MgLi2GeS4 (space group Pc, #7) | r2SCAN | ΔEf -1.21 eV per atom
Ca3SbCl3 (space group Pm-3m) | r²SCAN+rVV10 | ΔEf -2.19 eV per atom
CdCu2S2 (space group C222, #21) | r2SCAN | ΔEf -0.38 eV per atom
Na4SiSe4 (space group P-43n, #218) | r²SCANh | ΔEf -1.17 eV per atom
K2Pd3S4 (space group Fmmm) | r2SCAN | ΔEf -0.84 eV per atom
MnNa2TeO6 (space group P-31c, #163) | r²SCAN+rVV10 | ΔEf -1.81 eV per atom
palladium chloride (PdCl2) (space group P21/c, #14) | r²SCAN+rVV10 | ΔEf -0.69 eV per atom; vs experiment: PdCl2 (phase not stated): formation enthalpy -172 kJ/mol
Cd2Y (space group Cmmm, #65) | r2SCAN | ΔEf -0.28 eV per atom
Ca2AlSbO6 (space group R-3) | r2SCAN | ΔEf -2.79 eV per atom
Al2HfCs2As4 (space group P42/mcm, #132) | r²SCAN+rVV10 | ΔEf -0.76 eV per atom
HgPbO3 (space group R3c, #161) | r2SCAN | ΔEf -0.71 eV per atom
VFeO3 (space group P-1, #2) | r²SCAN+U | ΔEf -2.08 eV per atom
NbSrLiO4 (space group I-4, #82) | r2SCAN | ΔEf -2.91 eV per atom
BiSrCs (space group P4/nmm, #129) | HSEsol | ΔEf -0.85 eV per atom
PbSn2Br2F4 (space group Fmm2) | vdW-DF-cx | ΔEf -1.83 eV per atom
In2Rh3Y (space group P-3m1, #164), NM calculation | r2SCAN | ΔEf -0.71 eV per atom
ZrVSi (space group P4/nmm) | r2SCAN | ΔEf -0.81 eV per atom
Li2CoFe3O6 (space group C2) | r²SCAN+U | ΔEf -1.72 eV per atom
Sn2Au2AgTi (space group I-42d, #122) | r2SCAN | ΔEf -0.20 eV per atom
LiFe2F6 (space group Cmmm) | r²SCAN+U | ΔEf -2.72 eV per atom
Na2FeGeS4 (space group I-42m) | r2SCAN | ΔEf -0.83 eV per atom
Rh2NiSe4 (space group C2/m, #12) | r2SCAN | ΔEf -0.43 eV per atom
barium pyrosulfate (BaS2O7) (space group P-1, #2) | r2SCAN | ΔEf -1.94 eV per atom
Rb3AgC4 (space group R-3m) | r2SCAN | ΔEf 0.26 eV per atom